{"formula": "Zn in place of Al or In at the interface of In0.5Al0.5As on InP(001)", "case": "1.43×10¹⁴ per cm²", "xc": "HSE", "impurity segregation energy (interface minus bulk InP) [eV]": -0.14, "impurity segregation energy (interface minus bulk In0.5Al0.5As) [eV]": -0.01, "dopant energy in bulk In0.5Al0.5As relative to bulk InP [eV]": -0.14}
{"formula": "Ag(001) on GaPO4(01−12) (berlinite structure)", "xc": "r2SCAN+rVV10", "equilibrium interface separation deq [Å]": 1.78}
{"formula": "F-43m GaP(110) on P31c Si3N4(10-10)", "xc": "r2SCAN+rVV10", "interfacial work of separation [J/m2]": 1.47, "smallest cross-interface atomic separation [Å]": 2.00, "interfacial dipole shift [eV]": 1.07}
{"formula": "Pt(111) on a corundum-type In2O3(01−12) substrate", "xc": "r2SCAN+rVV10", "remark": "this method failed a lab check: a work of adhesion's change between two substrates", "interfacial work of separation [J/m2]": 1.94, "min(W_sep, 2γ_metal) [J/m2]": 1.94, "wetting angle θ [°]": 94}
{"formula": "film of Ga3V on HfSiO4", "xc": "r²SCAN", "remark": "a learned potential made the glass; this method failed a lab check: effective work function on HfO₂", "effective work function (EWF) [eV]": 4.144}
{"formula": "film of Ta on HfO2", "xc": "r2SCAN with HSE06 band edges", "remark": "a learned potential made the glass; doubtful", "hole injection barrier [eV]": 4.132}
{"formula": "cubic CdS(110) with a hexagonal WN(10-10) overlayer", "xc": "r2SCAN+rVV10 with HSE06 band edges", "remark": "this method failed a lab check: a barrier's change between two metals on one substrate", "electron injection barrier [eV]": 0.34, "hole injection barrier [eV]": 1.77}
{"formula": "hexagonal InN(10-10) with an orthorhombic Ir3Si4(100) overlayer", "xc": "r2SCAN+rVV10 with HSE06 band edges", "remark": "this method failed a lab check: a barrier's change between two metals on one substrate", "electron injection barrier [eV]": -0.78, "hole injection barrier [eV]": 1.46}
{"formula": "MgS–Zn0.5Cd0.0625Mg0.4375S0.75Te0.25 heterointerface on MgS(001)", "xc": "HSE06 + SOC", "CBO (Zn0.5Cd0.0625Mg0.4375S0.75Te0.25 relative to MgS) [eV]": -0.345, "VBO (MgS relative to Zn0.5Cd0.0625Mg0.4375S0.75Te0.25) [eV]": -1.706, "theoretical bandgap of MgS [eV]": 4.539, "theoretical bandgap of Zn0.5Cd0.0625Mg0.4375S0.75Te0.25 [eV]": 2.488}
{"formula": "orthorhombic GeSe(100) with an α-Mg3Sb2(0001) overlayer", "xc": "r2SCAN+rVV10", "interfacial work of separation [J/m2]": 0.69, "smallest cross-interface atomic separation [Å]": 2.70, "interfacial dipole shift [eV]": -0.68}
{"formula": "RhBi/Si(110)", "xc": "r2SCAN with HSE06 band edges", "remark": "this method failed its lab check", "electron injection barrier [eV]": 0.47, "hole injection barrier [eV]": 0.65}
{"formula": "monoclinic V2O5(001) with a bcc Cr(111) overlayer", "xc": "r2SCAN+rVV10", "smallest cross-interface atomic separation [Å]": 1.88, "interfacial dipole shift [eV]": -3.50}
{"formula": "tetragonal Cu2ZnGeS4(001) with a tetragonal XeIF7(001) overlayer", "xc": "r2SCAN+rVV10", "interfacial work of separation [J/m2]": 0.14, "smallest cross-interface atomic separation [Å]": 2.51, "interfacial dipole shift [eV]": 1.39}
{"formula": "Ru3Mg on amorphous Al2O3", "xc": "r²SCAN", "remark": "a learned potential made the glass", "separated-electrode WF [eV]": 3.357, "unrelaxed work of adhesion [J/m2]": 2.010}
{"formula": "bilayer with SbI3 on top of MoSi2N4", "xc": "r2SCAN+rVV10", "binding energy per unit area [meV/Å²]": 13.79, "interface spacing [Å]": 3.535, "dipole-induced potential step at the interface [eV]": 0.066}
{"formula": "PtBi/Si(111)", "xc": "r²SCAN", "interface energy E_int [J/m2]": -0.16}
{"formula": "substitutional Pb on Ge or Si sites at the Si0.75Ge0.25/Si(001) interface", "case": "1.69×10¹⁴ per cm²", "xc": "r²SCAN", "remark": "the alloy is an ordered stand-in", "energy of segregation from the silicon interior to the interface [eV]": -0.03, "impurity segregation energy (interface minus bulk Si0.75Ge0.25) [eV]": -0.01, "partition energy ΔE_part (Si0.75Ge0.25 − Si) [eV]": -0.02, "band offset shift (Si0.75Ge0.25 − Si) [eV]": 0.00}
{"formula": "cubic BP(110) with a cubic TiW(110) [bcc (110)] overlayer", "xc": "r2SCAN+rVV10", "smallest cross-interface atomic separation [Å]": 2.25, "interfacial dipole shift [eV]": -0.45}
{"formula": "YPb2/AlN(000-1)", "xc": "r²SCAN", "interface energy E_int [J/m2]": 1.28}
{"formula": "Te_As or Te_P at the In0.5Ga0.5As/InP(001) interface", "case": "1.43×10¹⁴ per cm²", "xc": "HSE", "E_rel (P site, InP interior, main interface site = 0) [eV]": 0.12, "E_rel (P site, InP atomic layer 2, main interface site = 0) [eV]": 0.03, "energy change on moving the impurity from the main interface site to the As site in the first atomic layer of In0.5Ga0.5As [eV]": 0.00, "E_rel (As site, In0.5Ga0.5As interior, main interface site = 0) [eV]": -0.06}
{"formula": "NiSi(001) film on Si(001) substrate, Zr on the Ni site at the interface", "case": "0.56×10¹⁴ per cm²", "xc": "r²SCAN", "remark": "another sort of site lies lower; an idealized interface; this method failed its lab check", "change in electron barrier height upon doping [eV]": -0.05}
{"formula": "film of orthorhombic PbZrO3(001) on hexagonal YCuO2(11-20)", "xc": "r2SCAN+rVV10 with HSE06 band edges", "VBO (PbZrO3 relative to YCuO2) [eV]": -0.82, "CBO (PbZrO3 relative to YCuO2) [eV]": -1.22}
{"formula": "crystalline HfMoN2 on amorphous HfSiO4 with 4.5 O/nm² between them", "xc": "r2SCAN with HSE06 band edges", "remark": "a learned potential made the glass; doubtful", "hole injection barrier [eV]": 3.826}
{"formula": "orthorhombic AlGaN2(100) [wurtzite (11-20)] with a cubic HfRu(110) overlayer", "xc": "r2SCAN+rVV10", "smallest cross-interface atomic separation [Å]": 2.09, "interfacial dipole shift [eV]": 0.13}
{"formula": "P63/mmc BaAgP(0001) on R-3m NaLuS2(0001)", "xc": "r2SCAN+rVV10", "interfacial work of separation [J/m2]": 1.26, "smallest cross-interface atomic separation [Å]": 2.80, "interfacial dipole shift [eV]": 0.79}
{"formula": "YGe on ZnTe(001)", "xc": "r2SCAN with HSE06 band edges", "remark": "this method failed its lab check", "electron injection barrier [eV]": 0.78, "hole injection barrier [eV]": 1.18}
{"formula": "Pd2B on Si(111)", "xc": "r2SCAN with HSE06 band edges", "remark": "this method failed its lab check", "electron injection barrier [eV]": 0.62, "hole injection barrier [eV]": 0.50}
{"formula": "tetragonal NiF2(100) with a trigonal Ti2O(10-10) overlayer", "xc": "r2SCAN+rVV10", "smallest cross-interface atomic separation [Å]": 1.90, "interfacial dipole shift [eV]": -2.38}
{"formula": "6H SiC(10-10) with a hexagonal AlB2(0001) overlayer", "xc": "r2SCAN+rVV10 with HSE06 band edges", "remark": "this method failed a lab check: a barrier's change between two metals on one substrate", "electron injection barrier [eV]": 1.09, "hole injection barrier [eV]": 1.83}
{"formula": "TiB2/SiGe(110)", "xc": "r²SCAN", "interface energy E_int [J/m2]": 2.06}
{"formula": "ScGa/AlAs(001)", "xc": "r2SCAN with HSE06 band edges", "remark": "this method failed its lab check", "electron injection barrier [eV]": 0.30, "hole injection barrier [eV]": 1.70}
{"formula": "film of largely disordered RuY on Al2O3, with 2 interfacial O atoms per nm²", "xc": "r²SCAN", "remark": "a learned potential made the glass; this method failed its lab check", "effective work function (EWF) [eV]": 3.648}